Calculated properties

Q: What does r²SCAN + SOC give for electrons in Bi2Sn3Te2S4 in R-3m (remark: The undoped crystal's own electrons and holes change the coefficient by 10 μV/K or more up to 10¹⁹ per cm³ at 300 K, up to 10¹⁹ at 600 K and up to 10²⁰ at 900 K, and the second set's often at heavier doping and lower temperature too. Those values, of which some even have their sign reversed, hang on the gap, and on giving electrons and holes the same relaxation time. r2SCAN usually makes a gap too narrow. HSE06 gives these bands a gap of 0.12 eV)?
A: The Seebeck coefficient S at T = 900 K and doping concentration 1e+19 cm⁻³ is 11 μV K⁻¹.

Q: What does r²SCAN + SOC give for holes in the valence band of Ba3Si2As4 in #15 (remark: The undoped crystal's own electrons and holes change the coefficient by 10 μV/K or more up to 10¹⁹ per cm³ at 900 K, and the second set's often at heavier doping and lower temperature too. Those values hang on the gap, and on giving electrons and holes the same relaxation time. r2SCAN usually makes a gap too narrow. HSE06 gives these bands a gap of 1.32 eV)?
A: The Seebeck coefficient S at T = 900 K and doping concentration 1e+18 cm⁻³ is 117 μV K⁻¹.

Q: What does HSE06 + SOC give for holes in Ba3Ga2Sb4 in C2/m?
A: The Seebeck coefficient S at T = 900 K and doping concentration 1e+18 cm⁻³ is 0 μV K⁻¹, the Seebeck coefficient S at T = 900 K and doping concentration 1e+19 cm⁻³ is 1 μV K⁻¹ and the Seebeck coefficient S at T = 900 K and doping concentration 1e+20 cm⁻³ is 8 μV K⁻¹.

Q: What does HSE06 + SOC give for holes in the valence band of KCuThS3 in #63?
A: The Seebeck coefficient S at T = 900 K and doping concentration 1e+18 cm⁻³ is 824 μV K⁻¹, the Seebeck coefficient S at T = 900 K and doping concentration 1e+19 cm⁻³ is 626 μV K⁻¹, the Seebeck coefficient S at T = 900 K and doping concentration 1e+20 cm⁻³ is 428 μV K⁻¹ and the Seebeck coefficient S at T = 900 K and doping concentration 1e+21 cm⁻³ is 234 μV K⁻¹.

Q: What does r²SCAN + SOC give for holes in the valence band of C14 HfAl2 in #194 (remark: The undoped crystal's own electrons and holes change the coefficient by 10 μV/K or more up to 10²¹ per cm³ at 300 K, up to 10²¹ at 600 K and up to 10²¹ at 900 K, and the second set's often at heavier doping and lower temperature too. Those values, of which some even have their sign reversed, hang on the overlap, and on giving electrons and holes the same relaxation time. HSE06 gives these bands no gap)?
A: The Seebeck coefficient S at T = 900 K and doping concentration 1e+19 cm⁻³ is -8 μV K⁻¹.

Task: estimate the HSE06 + SOC result for holes in the valence band of Ag4TeO5 in #87.
Answer: Seebeck coefficient S at T = 900 K and doping concentration 1e+18 cm⁻³ -339 μV K⁻¹, Seebeck coefficient S at T = 900 K and doping concentration 1e+19 cm⁻³ 428 μV K⁻¹, Seebeck coefficient S at T = 900 K and doping concentration 1e+20 cm⁻³ 466 μV K⁻¹ and Seebeck coefficient S at T = 900 K and doping concentration 1e+21 cm⁻³ 272 μV K⁻¹

Q: What does r²SCAN + SOC give for conduction-band electrons in Ba5Bi2OTe in #123 (remark: The undoped crystal's own electrons and holes change the coefficient by 10 μV/K or more up to 10¹⁹ per cm³ at 600 K and up to 10¹⁹ at 900 K, and the second set's often at heavier doping and lower temperature too. Those values, of which some even have their sign reversed, hang on the gap, and on giving electrons and holes the same relaxation time. r2SCAN usually makes a gap too narrow. HSE06 gives these bands a gap of 0.39 eV)?
A: The Seebeck coefficient S at T = 900 K and doping concentration 1e+18 cm⁻³ is 22 μV K⁻¹.

Task: estimate the HSE06 + SOC result for electrons in TaSe3 in P21/m.
Answer: Seebeck coefficient S at T = 900 K and doping concentration 1e+18 cm⁻³ 5 μV K⁻¹ and Seebeck coefficient S at T = 900 K and doping concentration 1e+19 cm⁻³ 3 μV K⁻¹

Q: What does HSE06 + SOC give for holes in the valence band of AgPdRhO4 in #74?
A: The Seebeck coefficient S at T = 900 K and doping concentration 1e+18 cm⁻³ is 488 μV K⁻¹, the Seebeck coefficient S at T = 900 K and doping concentration 1e+19 cm⁻³ is 624 μV K⁻¹, the Seebeck coefficient S at T = 900 K and doping concentration 1e+20 cm⁻³ is 431 μV K⁻¹ and the Seebeck coefficient S at T = 900 K and doping concentration 1e+21 cm⁻³ is 237 μV K⁻¹.

Task: estimate the r²SCAN + SOC result for holes in the valence band of silicon carbide in #156.
Answer: Seebeck coefficient S at T = 900 K and doping concentration 1e+19 cm⁻³ 544 μV K⁻¹ and Seebeck coefficient S at T = 900 K and doping concentration 1e+20 cm⁻³ 347 μV K⁻¹

Q: What does r²SCAN + SOC give for conduction-band electrons in AlPSe4 in #112?
A: The Seebeck coefficient S at T = 900 K and doping concentration 1e+21 cm⁻³ is -73 μV K⁻¹.

Task: estimate the r²SCAN + SOC result for holes in the valence band of Ba6Nb2O11 in #1 (remark: The holes are so heavy that they may hop rather than move in bands, which the calculation assumes).
Answer: Seebeck coefficient S at T = 900 K and doping concentration 1e+18 cm⁻³ 798 μV K⁻¹, Seebeck coefficient S at T = 900 K and doping concentration 1e+19 cm⁻³ 599 μV K⁻¹, Seebeck coefficient S at T = 900 K and doping concentration 1e+20 cm⁻³ 401 μV K⁻¹ and Seebeck coefficient S at T = 900 K and doping concentration 1e+21 cm⁻³ 199 μV K⁻¹

Q: What does HSE06 + SOC give for conduction-band electrons in 2H delafossite silver aluminum oxide?
A: The Seebeck coefficient S at T = 900 K and doping concentration 1e+21 cm⁻³ is -74 μV K⁻¹.